First-principles data

When RhIr2 (space group Immm) is calculated with r2SCAN, the density ρ is 19.24 g/cm³, the signed distance to the hull of all other phases (positive above) is -5 meV atom⁻¹, the cohesive energy of the solid is 6.59 eV per atom and the D(EF) is 0.92 per eV per atom.
When LaZnC (space group C2/m) is calculated with PBEsol, the density ρ is 6.17 g/cm³, the signed distance to the hull of all other phases (positive above) is 44 meV atom⁻¹ and the D(EF) is 0.76 per eV per atom.
We ran r2SCAN0 on Zn8Ti7TaF48 (space group R-3) and found that its density ρ is 3.86 g/cm³ and its signed distance to the hull of all other phases (positive above) is 22 meV atom⁻¹.
When CaNiGe2 (space group Cmcm) is calculated with r2SCAN, the density ρ is 5.57 g/cm³, the signed distance to the hull of all other phases (positive above) is -12 meV atom⁻¹, the cohesive energy of the solid is 4.19 eV per atom and the D(EF) is 0.42 per eV per atom.
When Fe3Zn5 (space group Cmmm) is calculated with r2SCAN, the density ρ is 8.01 g/cm³, the signed distance to the hull of all other phases (positive above) is 18 meV atom⁻¹, the cohesive energy of the solid is 2.68 eV per atom and the D(EF) is 0.33 per eV per atom.
We ran r2SCAN on Cu4Hg8Ga3TaS16 (space group I-4) and found that its density ρ is 6.42 g/cm³, its signed distance to the hull of all other phases (positive above) is 86 meV atom⁻¹, its cohesive energy of the solid is 3.02 eV per atom and its D(EF) is 0.17 per eV per atom.
When Na3TlFe2O6 (space group C2/m) is calculated with r2SCAN+U, the density ρ is 5.75 g/cm³ and the signed distance to the hull of all other phases (positive above) is 38 meV atom⁻¹.
We ran r2SCAN on NaGdS2 (space group R-3m) and found that its density ρ is 4.38 g/cm³, its signed distance to the hull of all other phases (positive above) is -134 meV atom⁻¹ and its cohesive energy of the solid is 4.85 eV per atom.
When KCuZnTe2 (space group I-4m2) is calculated with r2SCAN+rVV10, the density ρ is 5.30 g/cm³, the signed distance to the hull of all other phases (positive above) is 32 meV atom⁻¹ and the cohesive energy of the solid is 2.97 eV per atom. When KCuZnTe2 (tetragonal, I4/mmm) is measured, the density is 5.172 g/cm³ (calculated from X-ray cell).
When AcSn5 (space group Immm) is calculated with r2SCAN, the density ρ is 7.66 g/cm³, the signed distance to the hull of all other phases (positive above) is 2 meV atom⁻¹, the cohesive energy of the solid is 3.64 eV per atom and the D(EF) is 0.49 per eV per atom.
We ran vdW-DF-cx on tetradymite (Bi2Te2S) (space group R-3m) and found that its density ρ is 7.56 g/cm³ and its signed distance to the hull of all other phases (positive above) is -13 meV atom⁻¹. When it is measured, the density is 7.3 g/cm³ (tetradymite).
We ran LDA on DyCr4Al8 (space group I4/mmm) and found that its density ρ is 5.14 g/cm³, its signed distance to the hull of all other phases (positive above) is 30 meV atom⁻¹ and its D(EF) is 0.93 per eV per atom.
When orthorhombic perovskite GdGaO3 is calculated with r2SCAN, the density ρ is 8.14 g/cm³, the signed distance to the hull of all other phases (positive above) is 24 meV atom⁻¹ and the cohesive energy of the solid is 6.02 eV per atom.
We ran r2SCAN+rVV10 on ZrV2C (space group Cmmm) and found that its density ρ is 6.19 g/cm³, its signed distance to the hull of all other phases (positive above) is 155 meV atom⁻¹, its cohesive energy of the solid is 6.27 eV per atom and its D(EF) is 0.73 per eV per atom.
We ran r2SCAN on CaZrN2 (space group R-3m) and found that its density ρ is 4.98 g/cm³ and its cohesive energy of the solid is 6.10 eV per atom.
We ran r2SCAN on SrMg8Ag4 (space group I4/mmm) and found that its density ρ is 4.23 g/cm³, its signed distance to the hull of all other phases (positive above) is 23 meV atom⁻¹, its cohesive energy of the solid is 2.23 eV per atom and its D(EF) is 0.48 per eV per atom.
We ran r2SCAN on Tb2Pd5Ge2 (space group P4/mmm) and found that its density ρ is 10.36 g/cm³, its signed distance to the hull of all other phases (positive above) is 7 meV atom⁻¹ and its D(EF) is 0.31 per eV per atom.
We ran r2SCAN on E-phase TiNiSi and found that its density ρ is 5.75 g/cm³, its signed distance to the hull of all other phases (positive above) is -81 meV atom⁻¹, its cohesive energy of the solid is 5.54 eV per atom and its D(EF) is 0.12 per eV per atom.
We ran r2SCAN on MgRh2Ir (space group Imm2) and found that its density ρ is 12.34 g/cm³, its signed distance to the hull of all other phases (positive above) is 7 meV atom⁻¹, its cohesive energy of the solid is 5.20 eV per atom and its D(EF) is 0.56 per eV per atom.
We ran r2SCAN+rVV10 on SrTaSe3 (space group P63/mmc) and found that its density ρ is 6.69 g/cm³, its signed distance to the hull of all other phases (positive above) is 148 meV atom⁻¹, its cohesive energy of the solid is 5.05 eV per atom and its D(EF) is 0.23 per eV per atom.
When Ti3Al5 (space group P4/mmm) (non-spin-polarized) is calculated with r2SCAN, the density ρ is 3.59 g/cm³, the cohesive energy of the solid is 4.32 eV per atom and the D(EF) is 0.749 per eV per atom.
We ran r2SCAN+rVV10 on BiCdS2Cl (space group Pnma) and found that its density ρ is 5.92 g/cm³, its signed distance to the hull of all other phases (positive above) is -31 meV atom⁻¹ and its cohesive energy of the solid is 3.11 eV per atom.
We ran r2SCAN on face-centered cubic Mg (non-spin-polarized) and found that its density ρ is 1.78 g/cm³, its cohesive energy of the solid is 1.69 eV per atom and its D(EF) is 0.431 per eV per atom. Experiment gives Mg (P63/mmc) a density of 1.738 g/cm³ (near STP) and a cohesive energy of 1.56 eV per atom (sublimation enthalpy).
We ran optB88-vdW on AlGeTe (space group R-3m) and found that its density ρ is 4.35 g/cm³ and its signed distance to the hull of all other phases (positive above) is -31 meV atom⁻¹.